Calculated properties

## O at an interstitial site in amorphous In-Ga-Zn oxide (In:Ga:Zn = 1:2:1 at. ratio), at a site where it rests at charge 0 as a peroxide ion, with O bonded to Ga at 1.87 Å, Zn at 2.22 Å, and O bonded to Zn at 1.96 Å, In at 2.15 Å, Fermi level at the conduction band minimum, against ½O2
HISS results
remark: a learned potential made the glass; not checked against measurements, and a related check on crystals missed; one site in one model; includes a lasting rearrangement of the glass
formation energy of the defect in the -2 charge state: -2.20 eV

## interstitial O near the interface of amorphous HfO2 on monolayer WSe2, 0.2 Å into the monolayer WSe2 from interface 1, bonded to 1 Hf + 1 Se at charge 0, bonded to 3 Hf at charge -2, Fermi level at the VBM of monolayer WSe2, against O2 molecules
r2SCAN+rVV10 results
remark: one site in one model; the defect moves or rebonds away from this site; not converged with the cell's size; its depth differs with its charge; not checked against measurements
formation energy, charge state -2: -1.80 eV

## atomic O adsorbed on Rh(111) precovered with 1.3 hfac per nm², 1.57 nm² cell, hfac: hexafluoroacetylacetonate
r2SCAN+rVV10//rev-vdW-DF2 results
remark: the same calculation in rev-vdW-DF2 missed its lab check on clean surfaces; the slab's lower magnetic state isn't used
formation energy relative to H2O(g) and H2(g): 0.23 eV

## near-interface O vacancy in Al2SiO5/GaN(0001), 1.5 Å into the amorphous Al2SiO5 from interface 2, the N face, (000-1), of GaN against Al2SiO5, at a site bonded to 2 Al + 1 Si, Fermi level at the VBM of GaN, against O2 molecules
DFT-HSE06 results
remark: one site in one model; not checked against measurements
formation energy, charge state +1: 3.63 eV
formation energy, charge state 0: 5.70 eV

## H_i near the SiO2/Si0.5Ge0.5(001) interface, Si0.5Ge0.5 strained to Si, 0.4 Å into the amorphous SiO2 from interface 2, bonded to 1 Si at charge +1, bonded to 1 Si at charge -1, Fermi level at the VBM of Si0.5Ge0.5, against H2 molecules
HISS results
remark: one site in one model; includes a wider rearrangement of the stack; its depth differs with its charge; not checked against measurements
formation energy, charge state +1: 0.93 eV

## In on the As site near the interface of HfO2 on In-terminated InAs(001), 8.2 Å into the InAs from interface 1, the upper cation-terminated (001) face of InAs against HfO2, at a site bonded to 4 In, Fermi level at the VBM of InAs, against tetragonal In and grey As
HISS results
remark: one site in one model; includes a wider rearrangement of the stack; its depth differs with its charge; a hybrid's energy for a metal is a doubtful reference; not checked against measurements
formation energy, charge state +4: 2.47 eV

## near-interfacial H_i defect in a heterostructure of HfO2/SiO2 on Si0.75Ge0.25(001) epitaxially strained to Si, 1.3 Å into the amorphous SiO2 from interface 1, the upper (001) face of Si0.75Ge0.25 against SiO2, bonded to 1 Si at charge +1, bonded to 1 Si at charge -1, Fermi level at the VBM of Si0.75Ge0.25, against H2 molecules
DFT-HSE06 results
remark: one site in one model; its rebonding leaves an atom further out short of a bond; not checked against measurements
formation energy, charge state 0: 1.21 eV

## near-interfacial O vacancy in the am-Al2O3/ZnO(11-20) heterostructure, 0.8 Å into the amorphous Al2O3 from interface 2, at a site bonded to 2 Al + 1 Zn, Fermi level at the VBM of ZnO, against O2 molecules
DFT-r2SCAN results
remark: one site in one model; not converged with the cell's size; not checked against measurements
formation energy, charge state +1: 4.64 eV
formation energy, charge state 0: 6.01 eV

## oxygen interstitial close to the amorphous Al2O3/amorphous SiO2 interface, depth 2.0 Å in a-Al2O3 from interface 1, q = +1: 1 Al and 1 O neighbours, q = -2: 3 Al neighbours, EF = E_VBM(a-Al2O3), referenced to gas-phase O2
DFT-r2SCAN results
remark: one site in one model; includes a wider rearrangement of the stack; not converged with the cell's size; not checked against measurements
formation energy, charge state 0: 0.38 eV

## Mo-on-Si substitution near the interface between an amorphous SiO2 overlayer and a MoS2 monolayer, 3.1 Å into the amorphous SiO2 from interface 2, at a site bonded to 4 O, Fermi level at the VBM of monolayer MoS2, against bcc Mo and Si
HISS results
remark: one site in one model; a hybrid's energy for a metal is a doubtful reference; not checked against measurements
formation energy, charge state +1: 3.52 eV

## CHCHCHCH on Al-terminated Ni2Al3(10-11)
RPBE//rev-vdW-DF2 results
remark: the same calculation in rev-vdW-DF2 missed its lab check
formation energy relative to CH4(g) and H2(g): 4.93 eV

## an O vacancy near the interface of SiO2 on Si3N4 (model 2), 0.6 Å into the amorphous SiO2 from interface 1, at a site bonded to 2 Si, Fermi level at the VBM of amorphous Si3N4, against O2 molecules
DFT-r2SCAN results
remark: one site in one model; not checked against measurements
formation energy, charge state +2: 5.52 eV
formation energy, charge state +1: 5.64 eV
formation energy, charge state 0: 5.72 eV
formation energy, charge state -1: 8.43 eV
formation energy, charge state -2: 12.48 eV

## interstitial H in amorphous In-Al-Zn oxide (In:Al:Zn = 3:1:2), mean over 3 sites with 2 Zn around the site, Fermi level at the conduction band minimum, against ½H2
DFT-HSE06 results
remark: a learned potential made the glass; not checked against measurements
DFE in charge state -1 (hydride only in charge state -1): 1.07 eV

## Cl on O's site in amorphous Ga-Zn oxide (Ga:Zn = 5:1), at an O site originally bonded to Ga at 1.85 Å, Ga at 1.85 Å, Ga at 1.89 Å, Fermi level at the conduction band minimum, against ½Cl2 and ½O2
DFT-HSE06 results
remark: a learned potential made the glass; not checked against measurements; one site in one model; a lower form of another sort isn't counted
formation energy of the defect in the +1 charge state: 3.84 eV

## atomic H adsorbed on Ru(10-15) precovered with 1.8 dmpd per nm², 1.69 nm² cell, dmpd: 2,4-dimethylpentadienyl
r2SCAN+rVV10//rev-vdW-DF2 results
remark: the same calculation in rev-vdW-DF2 missed its lab check on clean surfaces
formation energy referenced to gas-phase H2: -0.78 eV

## SiH3SiH2SiH2/IrSi(011) (b < a < c setting, Si-terminated) with 5.1 F/nm² preadsorbed, lateral cell area: 1.57 nm²
rev-vdW-DF2 results
remark: this method missed its lab check on clean surfaces
formation energy relative to SiH4(g) and H2(g): -1.59 eV